Calculated properties

crystal & space group & functional & volume [Å³ per atom] \\
\hline
In2NP & R3m & r²SCAN+SOC & 20.3 \\
BaZnS2O8 & R-3 & r²SCAN+D4 & 12.5 \\
Ru3NiSi2 & P-4m2 & GGA-PBEsol & 13.9 \\
LaAg2SnGe & I4mm & HISS & 22.7 \\